{"formula": "GaSn2CuO4", "sg": "C2/m, #12", "case": "+2% [001] uniaxial strain", "xc": "HSE12s", "calculated band gap [eV]": 1.98}